FrAsP$_2$O$_8$ [P$\bar{3}$] by r2SCAN -> hole mass (in the ab plane) 5.8 m_e, hole mass (along c) 2.5 m_e
KPuTe$_4$ [P4/nbm] by r2SCAN+rVV10 -> hole mass (in the ab plane) 2.8 m_e
Zn4AsNI2 [I-4] by r2SCAN -> hole mass (in the ab plane) 0.67 m_e, hole mass (along c) 1.0 m_e
Ba$_4$Sb$_2$SiSe$_{11}$ [Cmc2$_1$] by r2SCAN+rVV10 -> hole mass (along a) 0.50 m_e, hole mass (along c) 1.2 m_e, hole mass (along b) 10 m_e
Sr$_4$AlTaO$_8$ [Cmmm] by r2SCAN -> hole mass (along a) 0.91 m_e, hole mass (along b) 2.0 m_e, hole mass (along c) 8.2 m_e
IrSI [Pmmn] by r2SCAN+rVV10 -> hole mass (along b) 0.088 m_e, hole mass (along c) 0.92 m_e, hole mass (along a) 1.5 m_e
KCaBO3 [P63/mmc] by r2SCAN -> hole mass (in the ab plane) 1.3 m_e, hole mass (along c) 11 m_e
C$_{12}$H$_8$MnN$_{10}$ [P$\bar{1}$] by r2SCAN+rVV10 -> hole mass (along a) 15 m_e